We ran DFT (r2SCAN) on Fe$_{2}$PdAg (#166) and found that its crystallographic density D$_{x}$ is 9.49 g/cm3, its ΔE vs. competing phases is 86 meV atom⁻¹, its cohesive energy is 4.06 eV/atom and its density of states at the Fermi level is 0.46 per eV per atom.

We ran r²SCAN+U on CrSbO$_{4}$ (#18) and found that its crystallographic density D$_{x}$ is 6.19 g/cm3.

When Hf3Te7 (R-3) (no spin) is calculated with rev-vdW-DF2, the crystallographic density D$_{x}$ is 7.53 g/cm3 and the density of states at the Fermi level is 0.533 per eV per atom.

When Sc5Ti10N18 (C2/m) is calculated with DFT (r2SCAN), the crystallographic density D$_{x}$ is 4.45 g/cm3, the ΔE vs. competing phases is 44 meV atom⁻¹, the cohesive energy is 6.46 eV/atom and the density of states at the Fermi level is 0.10 per eV per atom.